Simulation summary

[r²SCAN] Co1 V1, (110) slab, approx. thickness 10 Å, Cu instead of the outermost Co: calculated band-gap energy = 0.0 eV